hydroxylated monoclinic HfO2(-111) surface (2.3 terminal OH/nm², 2.3 bridging OH/nm²), adsorbed product of the step O-Hf(C5H5)(NMe2)2* + O → O-Hf(C5H5)(NMe2)(NMeCH2)* + OH (earlier: HfCp(NMe2)3 binds at O-H and loses NMe2 as HNMe2), θ = 0.76 nm⁻² by r²SCAN on r²SCAN+rVV10 geometries (remark: the product may have lower forms) => vacuum level (VL) shift due to the adsorbate, referenced to the adsorbate-free surface -0.53 eV